Computed values

When adsorbed HfF4 on amorphous HfO2 at an OH coverage of 6.7 groups per nm² (molecular adsorption, coverage 0.84 nm⁻²) is calculated with ωB97M-V//r2SCAN+rVV10 (remark: not checked against measurements; one small patch, and a learned potential made the glass), the binding energy to the surface (negative if bound) is -3.54 eV. We ran HSE06-D3//r2SCAN+rVV10 on PH3 adsorbed on H-terminated Si(110), with one H on each top Si atom (molecular adsorption, coverage 0.80 nm⁻²) (remark: not checked against measurements) and found that its binding energy to the surface (negative if bound) is -0.20 eV. When HNEt2 adsorbed on α-cristobalite SiO2(101) with 4.9 single silanols per nm² (molecular adsorption, coverage 0.61 nm⁻²) is calculated with rev-vdW-DF2//r2SCAN+rVV10 (remark: the same calculation in r2SCAN+rVV10 missed its lab check; at best metastable, as a reacted form is lower in r2SCAN+rVV10), the binding energy to the surface (negative if bound) is -0.93 eV. We ran vdW-DF2 on HNMe2 adsorbed on bare Cu(111) (coverage 1.14 per nm², intact) (remark: the same calculation in r2SCAN+rVV10 missed its lab check) and found that its binding energy to the surface (negative if bound) is -0.66 eV. When adsorbed NH3 on Mo(110) with preadsorbed CH2CHCH2 at 1.8 per nm² (A = 1.12 nm²) is calculated with rev-vdW-DF2 (remark: this method missed its lab check on clean surfaces), the ΔE_ads (negative for stable adsorption) is -0.98 eV and the E_ads − E_ads(clean surface), positive if weaker is 0.14 eV. When fluorinated α-Al2O3(0001) (15.3 bridging F/nm²) with adsorbed SiF2 (molecular adsorption, coverage 0.73 nm⁻²) is calculated with r2SCAN+rVV10 (remark: not checked against measurements), the binding energy to the surface (negative if bound) is -0.25 eV. We ran r2SCAN+rVV10 on GaEt3 adsorbed on hydroxylated bixbyite Y2O3(111), with 3.1 bridging OH per nm² (molecular adsorption, coverage 0.52 nm⁻²) (remark: not checked against measurements) and found that its binding energy to the surface (negative if bound) is -2.09 eV. When SiH3Cl adsorbate on the silicon-terminated (111) face of TiSi2 in the C54 structure is calculated with rev-vdW-DF2 (remark: this method missed its lab check; a pose with a barely broken bond is lower; some starts fell apart, so it may be short-lived), the ΔE_ads (negative for stable adsorption) is -0.28 eV and the energy of formation from SiH4(g), HCl(g) and H2(g) is -1.04 eV. When HfCl4 adsorbate on a hydroxylated monoclinic ZrO2(001) surface with a bridging OH coverage of 7.5 per nm² (molecular adsorption, coverage 0.93 nm⁻²) is calculated with r2SCAN+rVV10 (remark: not checked against measurements), the binding energy to the surface (negative if bound) is -2.75 eV. We ran optB88-vdW//rev-vdW-DF2 on adsorbed cyclo[CH(SiI3)CHCHCHCH] on the Si-terminated NiSi2(111) surface (remark: the same calculation in rev-vdW-DF2 missed its lab check) and found that its ΔE_ads (negative for stable adsorption) is -1.80 eV and its ΔE_form (ref. HI(g), SiH4(g), CH4(g), H2(g)) is 1.91 eV. We ran r2SCAN+rVV10//rev-vdW-DF2 on CH2CHCCH adsorbed on Ir(211) (remark: the same calculation in rev-vdW-DF2 missed its lab check) and found that its ΔE_ads (negative for stable adsorption) is -4.81 eV and its formation energy relative to CH4(g) and H2(g) is 2.82 eV. When CoCp(CO)2 adsorbed on Ru(0001), with a full layer of H in fcc hollows (coverage 0.99 per nm², intact) is calculated with vdW-DF2 (remark: not checked against measurements), the binding energy to the surface (negative if bound) is -0.53 eV. When Mo(C6H6)2 at the β-Si3N4(0001) surface with F and NH densities of 6.0 and 6.0 per nm² (molecular adsorption, coverage 0.67 nm⁻²) is calculated with r2SCAN+rVV10 (remark: not checked against measurements), the binding energy to the surface (negative if bound) is -0.55 eV. We ran optB88-vdW//rev-vdW-DF2 on Si3H8 on Ru/Si-terminated RuSi(110) (CsCl prototype) (remark: the same calculation in rev-vdW-DF2 missed its lab check; an adsorbate has partly split) and found that its ΔE_ads (negative for stable adsorption) is -3.48 eV and its formation energy relative to SiH4(g) and H2(g) is -3.28 eV. When HF/CoSi2(111), clean surface, Si-Co-Si trilayer termination (molecular adsorption, coverage 0.91 nm⁻²) is calculated with r2SCAN+rVV10 (remark: not checked against measurements), the binding energy to the surface (negative if bound) is -0.23 eV. When aniline adsorbed on fluorinated anatase TiO2(101), with 5.2 terminal F and 5.2 bridging F per nm² (molecular adsorption, coverage 0.86 nm⁻²) is calculated with rev-vdW-DF2//r2SCAN+rVV10 (remark: not checked against measurements; the gap nearly closes, so it's sensitive to the cell and method), the binding energy to the surface (negative if bound) is -0.92 eV.